Relaxed structures from a DFT study of interstitial H near the interface of pseudomorphic In0.5Ga0.5P on GaAs(001)

They can include metastable forms and reference structures, such as a clean host or a free molecule. Learned potentials proposed many of the starting structures, and made any amorphous part.

A periodic cell (As48Ga76HIn20P48, net moment 1 μB), relaxed in r2SCAN:
193
Lattice="11.3359 0 0 0 11.3359 0 0 0 33.8213" pbc="T T T"
Ga 5.656 0.011 0.643
Ga 11.323 0.014 0.643
Ga 8.489 2.846 0.613
Ga 2.815 2.852 0.598
Ga 5.654 5.68 0.643
Ga 11.322 5.681 0.645
Ga 2.822 8.515 0.613
Ga 8.488 8.515 0.605
As 1.39 1.464 2.033
As 7.058 1.45 2.045
As 4.237 4.244 2.034
As 9.915 4.245 2.045
As 1.39 7.121 2.045
As 7.059 7.124 2.038
As 4.25 9.913 2.045
As 9.913 9.911 2.038
Ga 2.821 0.032 3.421
Ga 8.488 0.011 3.436
Ga 2.819 5.683 3.437
Ga 8.483 5.686 3.431
Ga 5.636 2.846 3.463
Ga 11.32 2.849 3.478
Ga 5.657 8.516 3.478
Ga 11.318 8.521 3.474
As 7.045 4.281 4.847
As 1.401 9.972 4.847
As 4.231 1.423 4.878
As 9.895 1.425 4.871
As 1.408 4.273 4.876
As 4.23 7.096 4.871
As 9.895 7.096 4.868
As 7.075 9.942 4.877
Ga 8.445 2.849 6.245
Ga 2.819 8.559 6.246
Ga 5.654 0.014 6.301
Ga 11.323 0.022 6.294
Ga 2.819 2.85 6.292
Ga 5.646 5.682 6.293
Ga 11.317 5.688 6.284
Ga 8.487 8.518 6.292
As 9.848 4.266 7.647
As 1.401 7.159 7.647
As 1.411 1.432 7.72
As 7.071 1.435 7.71
As 4.239 4.256 7.72
As 7.065 7.099 7.707
As 4.236 9.931 7.71
As 9.908 9.938 7.707
Ga 11.236 2.835 9.042
Ga 2.836 5.77 9.042
Ga 2.827 0.004 9.147
Ga 8.495 0.016 9.132
Ga 5.665 2.842 9.146
Ga 8.484 5.681 9.123
Ga 5.654 8.511 9.131
Ga 11.324 8.521 9.122
As 1.095 4.574 10.232
As 9.873 7.135 10.538
As 7.087 9.915 10.544
As 4.31 1.361 10.562
As 9.924 1.424 10.556
As 7.089 4.252 10.555
As 4.248 7.085 10.555
As 1.415 9.913 10.555
H 2.082 3.569 11.186
Ga 8.504 2.832 11.978
Ga 5.673 5.658 11.974
Ga 11.254 5.752 11.981
Ga 2.837 8.502 11.978
Ga 8.482 8.523 11.971
Ga 0.011 11.331 11.975
Ga 5.702 11.302 11.98
Ga 3.035 2.629 12.18
As 7.106 1.398 13.399
As 9.927 4.249 13.391
As 1.433 7.065 13.39
As 7.097 7.069 13.392
As 4.258 9.913 13.401
As 9.921 9.921 13.393
As 1.432 1.336 13.463
As 4.314 4.25 13.458
Ga 0.02 2.826 14.798
Ga 5.722 2.82 14.836
Ga 2.842 5.649 14.843
Ga 8.512 5.657 14.835
Ga 0.011 8.492 14.791
Ga 5.677 8.485 14.794
Ga 8.519 11.328 14.839
Ga 2.848 11.28 14.884
As 4.279 1.424 16.236
As 9.944 1.433 16.232
As 1.415 4.219 16.236
As 4.271 7.095 16.232
As 9.939 7.099 16.226
As 7.082 9.888 16.226
As 7.11 4.222 16.258
As 1.41 9.857 16.26
Ga 0.007 5.661 17.633
Ga 5.679 5.659 17.634
Ga 0.01 11.326 17.634
Ga 5.681 11.324 17.637
Ga 2.848 2.821 17.667
Ga 8.529 2.825 17.683
Ga 2.845 8.474 17.684
Ga 8.51 8.495 17.661
P 1.482 1.324 18.957
P 7.152 1.324 18.96
P 4.204 4.327 18.959
P 9.881 4.331 18.97
P 1.479 6.983 18.969
P 7.149 6.995 18.957
P 4.204 9.992 18.96
P 9.868 9.997 18.957
In 0.014 2.825 20.379
In 5.676 2.825 20.372
Ga 2.841 5.654 20.4
Ga 8.509 5.664 20.394
In 0.005 8.496 20.372
In 5.676 8.494 20.376
Ga 2.842 11.328 20.393
Ga 8.508 11.328 20.396
P 4.124 1.427 21.797
P 9.793 1.427 21.797
P 1.554 4.23 21.805
P 7.219 4.234 21.795
P 4.124 7.094 21.797
P 9.791 7.097 21.798
P 1.551 9.901 21.795
P 7.22 9.901 21.799
Ga 2.839 2.829 23.23
Ga 8.505 2.832 23.225
In 0.002 5.665 23.204
In 5.671 5.664 23.204
Ga 2.836 8.499 23.226
Ga 8.504 8.5 23.228
In 0.003 11.332 23.204
In 5.67 11.333 23.204
P 1.534 1.416 24.633
P 7.202 1.418 24.631
P 4.134 4.25 24.634
P 9.801 4.251 24.632
P 1.533 7.086 24.631
P 7.201 7.085 24.632
P 4.132 9.918 24.631
P 9.801 9.919 24.633
Ga 2.832 0.001 26.045
Ga 8.5 0.002 26.044
Ga 2.832 5.669 26.044
Ga 8.5 5.67 26.044
In 5.667 2.834 26.059
In 11.334 2.835 26.058
In 5.666 8.502 26.058
In 11.334 8.502 26.058
P 4.129 1.409 27.468
P 9.797 1.409 27.467
P 1.529 4.267 27.467
P 7.197 4.268 27.466
P 4.129 7.077 27.467
P 9.796 7.077 27.467
P 1.529 9.936 27.466
P 7.197 9.936 27.466
In 5.662 0.004 28.913
In 11.33 0.005 28.913
Ga 2.828 2.839 28.862
Ga 8.495 2.84 28.86
In 5.662 5.672 28.913
In 11.33 5.673 28.912
Ga 2.828 8.508 28.86
Ga 8.496 8.507 28.861
P 1.539 1.451 30.302
P 7.207 1.452 30.3
P 4.11 4.233 30.302
P 9.777 4.233 30.3
P 1.539 7.121 30.299
P 7.207 7.119 30.301
P 4.11 9.9 30.301
P 9.779 9.901 30.302
Ga 2.824 0.009 31.695
Ga 8.492 0.01 31.694
In 5.659 2.842 31.741
In 11.324 2.843 31.739
Ga 2.823 5.68 31.692
Ga 8.492 5.676 31.695
In 5.657 8.51 31.74
In 11.327 8.511 31.741
P 4.177 1.338 33.139
P 9.844 1.339 33.14
P 1.461 4.358 33.133
P 7.134 4.352 33.141
P 4.176 7.007 33.14
P 9.845 7.006 33.139
P 1.467 10.021 33.141
P 7.133 10.021 33.136

A periodic cell (As48Ga76HIn20P48, charge +1), relaxed in r2SCAN:
193
Lattice="11.3359 0 0 0 11.3359 0 0 0 33.8213" pbc="T T T"
Ga 2.825 2.83 0.602
Ga 8.494 2.828 0.606
Ga 5.664 5.664 0.64
Ga 11.331 5.66 0.636
Ga 2.829 8.499 0.606
Ga 8.495 8.496 0.604
Ga 5.661 11.33 0.638
Ga 11.329 11.329 0.64
As 1.399 1.433 2.042
As 7.065 1.431 2.043
As 4.252 4.225 2.038
As 9.923 4.224 2.042
As 1.401 7.098 2.038
As 7.069 7.103 2.046
As 4.258 9.893 2.046
As 9.922 9.889 2.043
Ga 2.835 5.67 3.425
Ga 8.497 5.662 3.427
Ga 2.828 11.332 3.427
Ga 8.488 11.323 3.427
Ga 5.649 2.824 3.462
Ga 11.324 2.823 3.466
Ga 5.663 8.498 3.475
Ga 11.325 8.484 3.462
As 4.236 1.403 4.877
As 9.902 1.398 4.867
As 1.416 4.254 4.857
As 7.065 4.258 4.855
As 4.242 7.074 4.878
As 9.907 7.068 4.877
As 1.42 9.903 4.855
As 7.082 9.92 4.88
Ga 8.453 2.816 6.246
Ga 11.316 11.288 6.25
Ga 2.829 2.851 6.267
Ga 0.016 5.664 6.271
Ga 5.665 5.667 6.289
Ga 2.832 8.5 6.285
Ga 8.494 8.492 6.287
Ga 5.657 11.329 6.29
As 1.435 1.362 7.66
As 7.07 1.411 7.712
As 4.253 4.241 7.71
As 9.862 4.27 7.66
As 1.407 7.089 7.71
As 7.081 7.081 7.717
As 4.245 9.916 7.717
As 9.911 9.904 7.712
Ga 11.028 2.527 8.833
Ga 5.665 2.83 9.135
Ga 2.908 5.743 9.089
Ga 5.676 8.511 9.13
Ga 11.331 8.5 9.135
Ga 8.463 11.298 9.122
Ga 8.481 5.667 9.155
Ga 2.832 11.316 9.156
H 0.742 3.567 9.923
As 4.253 1.417 10.555
As 9.867 1.367 10.587
As 7.07 4.248 10.559
As 4.279 7.115 10.574
As 9.916 7.088 10.555
As 1.414 9.904 10.559
As 7.075 9.909 10.569
As 1.642 4.476 10.781
Ga 5.672 0.005 11.985
Ga 8.485 2.857 11.989
Ga 5.683 5.68 11.991
Ga 2.845 8.517 11.995
Ga 8.506 8.507 11.989
Ga 0.022 11.32 11.985
Ga 2.92 2.801 12.071
Ga 11.301 5.753 12.066
As 1.421 1.411 13.407
As 7.096 1.414 13.401
As 4.288 4.279 13.442
As 9.915 4.259 13.407
As 1.441 7.119 13.441
As 7.1 7.086 13.405
As 4.254 9.938 13.405
As 9.919 9.935 13.401
Ga 8.509 0.008 14.847
Ga 0.007 2.841 14.812
Ga 5.699 2.838 14.829
Ga 0.004 8.533 14.828
Ga 5.676 8.511 14.805
Ga 2.842 0.005 14.854
Ga 2.844 5.679 14.87
Ga 8.507 5.677 14.854
As 4.271 1.447 16.237
As 9.936 1.446 16.236
As 1.411 4.235 16.239
As 4.275 7.12 16.242
As 9.938 7.117 16.237
As 1.415 9.916 16.25
As 7.081 9.905 16.233
As 7.092 4.239 16.25
Ga 0.006 0.014 17.649
Ga 5.675 0.006 17.641
Ga 0.006 5.677 17.643
Ga 5.676 5.677 17.646
Ga 2.842 2.841 17.678
Ga 8.516 2.841 17.684
Ga 2.842 8.511 17.681
Ga 8.507 8.51 17.675
P 1.48 1.344 18.965
P 7.147 1.339 18.96
P 4.202 4.343 18.961
P 9.874 4.343 18.965
P 1.479 7.008 18.96
P 7.148 7.01 18.963
P 4.204 10.012 18.963
P 9.869 10.011 18.96
Ga 2.84 0.007 20.401
Ga 8.506 0.005 20.4
In 0.007 2.842 20.387
In 5.673 2.839 20.381
Ga 2.839 5.674 20.4
Ga 8.508 5.675 20.401
In 0.004 8.508 20.381
In 5.673 8.508 20.383
P 4.125 1.437 21.799
P 9.792 1.436 21.799
P 1.555 4.245 21.802
P 7.221 4.243 21.798
P 4.125 7.104 21.799
P 9.793 7.104 21.799
P 1.553 9.911 21.798
P 7.221 9.911 21.8
In 0.003 0.003 23.209
In 5.671 0.004 23.209
Ga 2.838 2.838 23.232
Ga 8.505 2.838 23.23
In 0.003 5.673 23.21
In 5.671 5.671 23.209
Ga 2.837 8.506 23.23
Ga 8.505 8.506 23.231
P 1.537 1.421 24.633
P 7.205 1.421 24.633
P 4.137 4.254 24.634
P 9.804 4.253 24.633
P 1.537 7.09 24.634
P 7.205 7.089 24.633
P 4.136 9.921 24.633
P 9.804 9.921 24.634
Ga 2.835 0.002 26.046
Ga 8.503 0.002 26.046
Ga 2.835 5.67 26.046
Ga 8.503 5.67 26.046
In 0.001 2.835 26.06
In 5.669 2.835 26.061
In 0.001 8.503 26.061
In 5.669 8.503 26.06
P 4.134 1.406 27.469
P 9.802 1.406 27.469
P 1.535 4.264 27.468
P 7.203 4.264 27.468
P 4.134 7.074 27.469
P 9.802 7.074 27.469
P 1.535 9.932 27.468
P 7.202 9.932 27.468
In 5.666 -0.001 28.912
Ga 2.832 2.834 28.861
Ga 8.5 2.833 28.861
In 5.667 5.667 28.912
In 11.335 5.667 28.912
Ga 2.832 8.502 28.861
Ga 8.501 8.501 28.861
In 11.334 11.334 28.912
P 1.546 1.441 30.302
P 7.214 1.442 30.303
P 4.117 4.224 30.303
P 9.785 4.223 30.303
P 1.547 7.11 30.303
P 7.215 7.109 30.303
P 4.117 9.892 30.303
P 9.785 9.892 30.304
In 5.664 2.83 31.738
In 11.33 2.828 31.736
Ga 2.831 5.666 31.692
Ga 8.498 5.665 31.692
In 5.664 8.498 31.737
In 11.332 8.498 31.738
Ga 2.83 11.333 31.692
Ga 8.498 11.333 31.693
P 4.184 1.323 33.142
P 9.852 1.323 33.143
P 1.472 4.336 33.137
P 7.142 4.337 33.142
P 4.186 6.992 33.142
P 9.853 6.991 33.142
P 1.474 10.006 33.142
P 7.141 10.005 33.141

A periodic cell (As48Ga76HIn20P48, charge +1), relaxed in r2SCAN:
193
Lattice="11.3359 0 0 0 11.3359 0 0 0 33.8213" pbc="T T T"
Ga 2.849 2.83 0.61
Ga 8.522 2.83 0.604
Ga 0.012 5.657 0.639
Ga 5.682 5.665 0.646
Ga 2.849 8.497 0.607
Ga 8.514 8.496 0.612
Ga 0.013 11.33 0.644
Ga 5.681 11.33 0.641
As 1.419 1.435 2.048
As 7.097 1.432 2.037
As 4.278 4.224 2.049
As 1.422 7.092 2.038
As 4.279 9.889 2.047
As 9.944 9.891 2.049
As 9.943 4.225 2.051
As 7.089 7.101 2.054
Ga 2.851 5.667 3.432
Ga 8.517 5.662 3.441
Ga 2.849 11.33 3.423
Ga 8.511 11.328 3.432
Ga 0.014 2.829 3.475
Ga 5.704 2.833 3.459
Ga 0.01 8.475 3.46
Ga 5.682 8.496 3.48
As 4.291 1.397 4.849
As 1.443 9.892 4.85
As 9.919 1.411 4.878
As 1.429 4.262 4.878
As 7.105 4.254 4.886
As 4.261 7.07 4.881
As 9.928 7.07 4.886
As 7.106 9.921 4.881
Ga 2.926 2.881 6.221
Ga 11.298 11.254 6.225
Ga 8.493 2.811 6.301
Ga 0.032 5.685 6.304
Ga 5.682 5.667 6.299
Ga 2.852 8.491 6.292
Ga 8.512 8.497 6.296
Ga 5.687 11.327 6.295
As 1.643 1.201 7.497
As 7.076 1.42 7.728
As 4.265 4.258 7.732
As 9.881 4.297 7.704
As 1.423 7.104 7.727
As 7.086 7.094 7.719
As 4.292 9.886 7.715
As 9.92 9.913 7.732
H 0.771 2.08 8.401
Ga 2.844 5.695 9.13
Ga 8.483 11.334 9.13
Ga 5.673 2.841 9.154
Ga 8.474 5.705 9.162
Ga 0.002 8.505 9.154
Ga 5.687 8.491 9.155
Ga 2.918 11.261 9.186
Ga 11.032 3.146 9.471
As 4.257 1.43 10.572
As 9.866 1.393 10.625
As 1.451 4.311 10.624
As 7.079 4.259 10.575
As 4.254 7.093 10.572
As 9.919 7.101 10.575
As 1.413 9.921 10.572
As 7.086 9.924 10.572
Ga 0.021 0.004 12.018
Ga 5.669 0.005 11.996
Ga 2.839 2.821 12.022
Ga 8.46 2.852 12.041
Ga 5.665 5.677 11.997
Ga 11.326 5.718 12.037
Ga 2.838 8.51 12
Ga 8.501 8.514 12.001
As 1.422 1.417 13.427
As 7.071 1.408 13.431
As 4.246 4.268 13.411
As 9.911 4.271 13.418
As 1.431 7.104 13.431
As 7.09 7.085 13.407
As 4.248 9.934 13.409
As 9.914 9.936 13.411
Ga 5.658 2.845 14.824
Ga 11.332 2.847 14.821
Ga 5.67 8.508 14.81
Ga 11.334 8.52 14.824
Ga 2.841 0.002 14.863
Ga 8.504 0.006 14.862
Ga 2.836 5.674 14.862
Ga 8.497 5.681 14.861
As 4.261 1.445 16.248
As 9.931 1.447 16.244
As 1.406 4.237 16.244
As 7.073 4.237 16.243
As 4.267 7.115 16.241
As 9.931 7.116 16.243
As 1.408 9.907 16.248
As 7.074 9.901 16.241
Ga 5.671 0.005 17.647
Ga 0.001 5.676 17.647
Ga 5.67 5.676 17.648
Ga 0.002 0.01 17.651
Ga 2.833 2.84 17.685
Ga 8.502 2.842 17.682
Ga 2.837 8.507 17.682
Ga 8.503 8.509 17.682
P 1.474 1.34 18.97
P 7.144 1.338 18.965
P 4.198 4.341 18.965
P 9.866 4.342 18.965
P 1.476 7.006 18.965
P 7.143 7.006 18.966
P 4.199 10.008 18.965
P 9.866 10.009 18.965
Ga 2.838 0.005 20.405
Ga 8.506 0.005 20.404
In 0.002 2.841 20.387
In 5.671 2.839 20.385
Ga 2.837 5.673 20.404
Ga 8.505 5.673 20.404
In 0.003 8.508 20.385
In 5.671 8.507 20.386
P 4.125 1.434 21.803
P 9.792 1.434 21.804
P 1.553 4.242 21.804
P 7.221 4.241 21.803
P 4.125 7.102 21.803
P 9.793 7.102 21.803
P 1.553 9.909 21.803
P 7.221 9.909 21.803
In 0.006 0.003 23.212
In 5.674 0.003 23.212
Ga 2.84 2.837 23.235
Ga 8.507 2.837 23.235
In 0.005 5.672 23.212
In 5.674 5.671 23.212
Ga 2.84 8.505 23.234
Ga 8.508 8.505 23.234
P 1.542 1.419 24.638
P 7.21 1.419 24.638
P 4.141 4.252 24.637
P 9.809 4.252 24.638
P 1.542 7.087 24.638
P 7.21 7.087 24.638
P 4.141 9.919 24.637
P 9.809 9.92 24.637
Ga 2.842 0.001 26.049
Ga 8.51 0.001 26.05
Ga 2.842 5.669 26.049
Ga 8.51 5.669 26.05
In 0.008 2.835 26.064
In 5.676 2.835 26.063
In 0.008 8.503 26.063
In 5.676 8.503 26.064
P 4.144 1.404 27.472
P 9.811 1.404 27.473
P 1.544 4.263 27.473
P 7.212 4.262 27.473
P 4.143 7.072 27.473
P 9.811 7.072 27.473
P 1.544 9.93 27.473
P 7.212 9.93 27.473
In 5.678 -0.001 28.916
Ga 2.845 2.833 28.863
Ga 8.512 2.833 28.865
In 0.01 5.667 28.916
In 5.678 5.667 28.915
Ga 2.844 8.501 28.865
Ga 8.512 8.501 28.864
In 0.01 11.334 28.914
P 1.562 1.439 30.305
P 7.228 1.44 30.309
P 4.131 4.222 30.308
P 9.799 4.223 30.308
P 1.56 7.108 30.309
P 7.228 7.108 30.307
P 4.131 9.89 30.308
P 9.799 9.89 30.308
In 0.014 2.829 31.736
In 5.68 2.832 31.742
Ga 2.847 5.665 31.696
Ga 8.513 5.665 31.696
In 0.011 8.499 31.742
In 5.68 8.499 31.74
Ga 2.846 11.333 31.696
Ga 8.514 11.332 31.696
P 4.202 1.323 33.147
P 9.874 1.322 33.143
P 1.492 4.333 33.143
P 7.16 4.338 33.147
P 4.204 6.991 33.145
P 9.87 6.99 33.147
P 1.492 10.005 33.147
P 7.16 10.003 33.146

A periodic cell (As48Ga76HIn20P48, charge +1), relaxed in r2SCAN:
193
Lattice="11.3359 0 0 0 11.3359 0 0 0 33.8213" pbc="T T T"
Ga 0.004 0.009 0.64
Ga 5.673 0.009 0.639
Ga 2.836 2.846 0.602
Ga 8.506 2.843 0.607
Ga 0.004 5.677 0.64
Ga 5.672 5.678 0.64
Ga 2.839 8.512 0.607
Ga 8.506 8.512 0.605
As 7.077 1.448 2.043
As 1.408 1.453 2.039
As 4.261 4.24 2.039
As 9.933 4.24 2.043
As 1.409 7.117 2.043
As 7.077 7.119 2.042
As 4.266 9.908 2.043
As 9.931 9.908 2.042
Ga 2.838 0.018 3.422
Ga 8.504 0.009 3.43
Ga 2.838 5.68 3.428
Ga 8.504 5.68 3.425
Ga 0.001 2.844 3.47
Ga 5.664 2.843 3.464
Ga 0.002 8.513 3.467
Ga 5.673 8.514 3.472
As 4.249 1.419 4.873
As 9.914 1.42 4.871
As 1.426 4.269 4.869
As 7.082 4.272 4.858
As 4.248 7.091 4.871
As 9.913 7.091 4.868
As 1.422 9.948 4.858
As 7.091 9.939 4.875
Ga -0.001 0.007 6.279
Ga 5.67 0.012 6.288
Ga 2.836 2.846 6.275
Ga 8.481 2.841 6.26
Ga 0.002 5.68 6.269
Ga 5.674 5.682 6.279
Ga 2.84 8.536 6.26
Ga 8.504 8.514 6.281
As 1.426 1.421 7.701
As 7.085 1.429 7.71
As 4.262 4.254 7.702
As 9.89 4.269 7.672
As 1.411 7.129 7.672
As 7.084 7.099 7.704
As 4.254 9.93 7.709
As 9.921 9.931 7.704
Ga 11.259 2.793 9.044
Ga 2.887 5.756 9.047
Ga 8.505 0.008 9.122
Ga 5.692 2.863 9.126
Ga 8.498 5.684 9.117
Ga 5.674 8.513 9.121
Ga 11.334 8.519 9.116
Ga 2.819 11.325 9.127
As 1.204 4.474 10.319
As 4.306 1.378 10.529
As 9.896 7.125 10.539
As 7.098 9.916 10.542
As 9.923 1.417 10.556
As 7.109 4.253 10.551
As 4.267 7.097 10.555
As 1.425 9.905 10.551
H 2.085 3.595 11.214
Ga 8.512 2.834 11.979
Ga 5.702 5.676 11.951
Ga 11.269 5.748 12.007
Ga 2.848 8.504 11.98
Ga 8.498 8.519 11.98
Ga 0.006 11.314 11.951
Ga 5.712 11.305 11.983
Ga 3.153 2.529 12.297
As 1.404 1.351 13.449
As 7.112 1.404 13.397
As 4.315 4.291 13.446
As 9.925 4.254 13.395
As 1.442 7.078 13.396
As 7.104 7.076 13.395
As 4.263 9.919 13.398
As 9.928 9.927 13.395
Ga 5.725 2.821 14.839
Ga 0.012 2.852 14.82
Ga 8.518 5.669 14.843
Ga 0.013 8.499 14.799
Ga 5.685 8.496 14.8
Ga 8.521 11.332 14.845
Ga 2.83 5.67 14.866
Ga 2.861 11.291 14.885
As 4.282 1.434 16.239
As 9.947 1.437 16.232
As 1.421 4.226 16.247
As 4.279 7.105 16.233
As 9.945 7.106 16.23
As 7.089 9.894 16.228
As 7.107 4.234 16.252
As 1.412 9.875 16.251
Ga 0.015 0 17.643
Ga 0.01 5.672 17.645
Ga 5.681 5.667 17.644
Ga 5.689 11.328 17.643
Ga 2.854 2.828 17.682
Ga 8.527 2.829 17.685
Ga 2.852 8.49 17.686
Ga 8.516 8.502 17.671
P 1.488 1.33 18.96
P 7.157 1.33 18.96
P 4.211 4.333 18.961
P 9.882 4.335 18.965
P 1.486 6.995 18.965
P 7.156 7.001 18.958
P 4.212 10 18.96
P 9.877 10.002 18.958
In 0.018 2.832 20.385
In 5.684 2.831 20.383
Ga 2.848 5.664 20.404
Ga 8.515 5.669 20.401
In 0.013 8.503 20.382
In 5.684 8.5 20.384
Ga 2.85 11.333 20.401
Ga 8.517 11.334 20.401
P 4.133 1.43 21.797
P 9.801 1.43 21.798
P 1.562 4.237 21.801
P 7.229 4.239 21.797
P 4.133 7.098 21.798
P 9.8 7.099 21.798
P 1.561 9.906 21.797
P 7.229 9.906 21.799
In 0.013 0.001 23.21
In 5.681 0.001 23.21
Ga 2.848 2.834 23.233
Ga 8.515 2.835 23.231
In 0.012 5.669 23.21
In 5.681 5.668 23.21
Ga 2.846 8.503 23.231
Ga 8.514 8.503 23.232
P 1.546 1.42 24.633
P 7.213 1.421 24.632
P 4.145 4.252 24.634
P 9.813 4.253 24.633
P 1.545 7.089 24.632
P 7.213 7.089 24.632
P 4.144 9.92 24.632
P 9.813 9.921 24.633
Ga 2.845 0.003 26.047
Ga 8.512 0.003 26.047
Ga 2.844 5.671 26.047
Ga 8.512 5.671 26.047
In 0.011 2.837 26.061
In 5.679 2.836 26.062
In 0.011 8.505 26.061
In 5.679 8.505 26.061
P 4.143 1.409 27.468
P 9.81 1.409 27.468
P 1.543 4.268 27.468
P 7.211 4.268 27.468
P 4.143 7.077 27.468
P 9.81 7.077 27.468
P 1.543 9.936 27.468
P 7.211 9.936 27.468
In 0.009 0.005 28.913
In 5.676 0.005 28.913
Ga 2.842 2.839 28.862
Ga 8.51 2.84 28.861
In 0.008 5.673 28.913
In 5.676 5.673 28.913
Ga 2.842 8.508 28.861
Ga 8.51 8.507 28.862
P 1.555 1.45 30.303
P 7.223 1.45 30.302
P 4.126 4.232 30.303
P 9.793 4.232 30.302
P 1.555 7.119 30.302
P 7.223 7.118 30.302
P 4.126 9.899 30.303
P 9.794 9.9 30.303
Ga 2.84 0.007 31.693
Ga 8.508 0.008 31.693
In 0.005 2.841 31.738
In 5.674 2.841 31.739
Ga 2.84 5.676 31.692
Ga 8.508 5.675 31.693
In 0.007 8.509 31.739
In 5.674 8.509 31.738
P 4.194 1.336 33.141
P 9.862 1.336 33.141
P 7.151 4.35 33.142
P 1.481 4.351 33.138
P 4.194 7.004 33.141
P 9.862 7.004 33.141
P 1.483 10.018 33.142
P 7.151 10.018 33.14

A periodic cell (As48Ga76HIn20P48, net moment 1 μB), relaxed in r2SCAN:
193
Lattice="11.3359 0 0 0 11.3359 0 0 0 33.8213" pbc="T T T"
Ga 2.814 2.82 0.604
Ga 8.489 2.82 0.611
Ga 11.323 5.646 0.638
Ga 5.655 5.656 0.645
Ga 2.824 8.488 0.611
Ga 8.487 8.488 0.608
Ga 5.655 11.32 0.641
Ga 11.323 11.321 0.645
As 1.393 1.423 2.044
As 7.058 1.422 2.04
As 4.238 4.217 2.033
As 9.917 4.214 2.044
As 1.396 7.08 2.033
As 7.061 7.095 2.045
As 4.253 9.882 2.045
As 9.916 9.879 2.04
Ga 2.822 5.653 3.438
Ga 8.487 5.653 3.434
Ga 2.821 11.318 3.434
Ga 8.485 11.316 3.431
Ga 5.636 2.817 3.458
Ga 11.319 2.814 3.478
Ga 5.656 8.487 3.483
Ga 11.321 8.467 3.458
As 7.045 4.248 4.845
As 1.413 9.88 4.846
As 4.231 1.396 4.872
As 9.894 1.387 4.867
As 1.407 4.242 4.872
As 4.234 7.062 4.88
As 9.904 7.059 4.872
As 7.078 9.912 4.879
Ga 8.443 2.815 6.243
Ga 11.319 11.274 6.247
Ga 2.814 2.818 6.287
Ga 11.323 5.645 6.292
Ga 5.654 5.652 6.298
Ga 2.821 8.485 6.294
Ga 8.494 8.483 6.289
Ga 5.651 11.325 6.293
As 1.404 1.338 7.646
As 9.84 4.235 7.646
As 7.068 1.407 7.709
As 4.235 4.235 7.718
As 1.403 7.068 7.718
As 7.078 7.076 7.713
As 4.243 9.91 7.713
As 9.909 9.899 7.709
Ga 11.165 2.661 8.927
Ga 5.662 2.829 9.134
Ga 8.49 5.652 9.133
Ga 2.918 5.751 9.129
Ga 5.699 8.531 9.128
Ga 11.332 8.495 9.134
Ga 2.82 11.322 9.133
Ga 8.485 11.318 9.126
H 0.806 3.639 9.837
As 4.243 1.417 10.55
As 9.885 1.385 10.552
As 7.075 4.247 10.556
As 4.31 7.146 10.563
As 9.917 7.079 10.55
As 1.413 9.909 10.556
As 7.092 9.926 10.566
As 1.762 4.596 10.919
Ga 0.008 0.006 11.964
Ga 5.675 0.014 11.975
Ga 8.506 2.844 11.968
Ga 5.684 5.684 11.983
Ga 2.849 8.52 11.987
Ga 8.514 8.51 11.979
Ga 2.927 2.822 12.072
Ga 11.322 5.762 12.068
As 1.426 1.416 13.399
As 7.102 1.425 13.398
As 9.917 4.267 13.399
As 7.107 7.091 13.403
As 4.256 9.949 13.403
As 9.926 9.944 13.398
As 4.312 4.278 13.454
As 1.436 7.147 13.454
Ga 2.846 0.021 14.848
Ga 8.513 0.016 14.833
Ga 0.011 2.85 14.797
Ga 5.724 2.855 14.834
Ga 2.85 5.689 14.848
Ga 8.518 5.685 14.848
Ga 5.681 8.52 14.795
Ga 0.016 8.563 14.834
As 4.281 1.461 16.235
As 9.94 1.457 16.232
As 1.416 4.247 16.23
As 4.278 7.13 16.238
As 9.945 7.133 16.236
As 7.085 9.915 16.23
As 7.109 4.253 16.264
As 1.422 9.94 16.263
Ga 0.009 0.035 17.649
Ga 5.679 0.017 17.634
Ga 0.012 5.688 17.634
Ga 5.68 5.69 17.641
Ga 2.846 2.854 17.667
Ga 8.528 2.851 17.683
Ga 2.848 8.523 17.675
Ga 8.51 8.521 17.668
P 7.151 1.349 18.96
P 1.484 1.361 18.968
P 4.203 4.356 18.96
P 9.883 4.357 18.968
P 1.483 7.019 18.96
P 7.15 7.022 18.964
P 4.207 10.024 18.964
P 9.87 10.024 18.96
Ga 2.841 0.018 20.396
Ga 8.507 0.015 20.397
In 5.674 2.85 20.372
In 0.011 2.856 20.387
Ga 2.84 5.685 20.396
Ga 8.51 5.685 20.396
In 0.005 8.519 20.373
In 5.675 8.519 20.379
P 4.127 1.447 21.799
P 9.794 1.446 21.799
P 1.558 4.257 21.806
P 7.221 4.251 21.796
P 4.126 7.114 21.799
P 9.795 7.115 21.799
P 1.553 9.92 21.797
P 7.222 9.92 21.802
In 0.001 0.01 23.204
In 5.669 0.011 23.206
Ga 2.838 2.845 23.231
Ga 8.503 2.845 23.227
In 0.001 5.681 23.209
In 5.67 5.677 23.204
Ga 2.835 8.513 23.227
Ga 8.504 8.513 23.229
P 1.536 1.426 24.633
P 7.204 1.426 24.633
P 4.137 4.26 24.635
P 9.802 4.259 24.633
P 1.536 7.096 24.634
P 7.203 7.094 24.632
P 4.135 9.927 24.633
P 9.803 9.927 24.634
Ga 2.831 0.005 26.045
Ga 8.499 0.005 26.045
Ga 2.832 5.673 26.046
Ga 8.499 5.672 26.045
In 5.665 2.837 26.06
In 11.333 2.837 26.059
In 5.665 8.505 26.059
In 11.333 8.506 26.06
P 4.131 1.406 27.468
P 9.799 1.406 27.468
P 1.531 4.265 27.468
P 7.199 4.265 27.467
P 4.131 7.075 27.468
P 9.799 7.074 27.468
P 1.532 9.933 27.467
P 7.199 9.933 27.468
Ga 2.827 2.832 28.862
Ga 8.494 2.832 28.861
In 5.661 5.664 28.913
In 11.329 5.665 28.914
Ga 2.827 8.5 28.861
Ga 8.495 8.5 28.862
In 5.661 11.333 28.913
In 11.328 11.331 28.912
P 1.542 1.436 30.3
P 7.21 1.439 30.302
P 4.113 4.219 30.302
P 9.779 4.22 30.3
P 1.542 7.107 30.302
P 7.21 7.106 30.301
P 4.112 9.888 30.302
P 9.781 9.887 30.303
In 5.657 2.824 31.743
In 11.321 2.82 31.735
Ga 2.823 5.659 31.694
Ga 8.491 5.659 31.695
In 5.657 8.492 31.739
In 11.325 8.491 31.743
Ga 2.823 11.326 31.695
Ga 8.491 11.327 31.695
P 4.177 1.315 33.14
P 9.847 1.315 33.141
P 1.463 4.326 33.131
P 7.136 4.331 33.141
P 4.18 6.984 33.139
P 9.846 6.982 33.14
P 1.469 9.998 33.141
P 7.135 9.998 33.137
